First-principles data

Formula; Symmetry; Case; Functional; Lattice constant a [Å]; Lattice constant c [Å]; Mean distance from the doped site to its nearest neighbour [Å]; Change in volume per atom [%]
Rb2ScAgF6; I4/mmm; Br substituting for F, 1 in 18; r2SCAN; 6.439; 8.763; 2.524; 5.703